LiAu2ZnAl [P3m1, #156], at the lattice parameters of MgAu2ZnAl / DFT-HSE06 / calculated energy band gap: 0.00 eV
HfW3 [P4/mmm, #123], at the lattice parameters of HfNb3 / r²SCAN+SOC / calculated energy band gap: 0.00 eV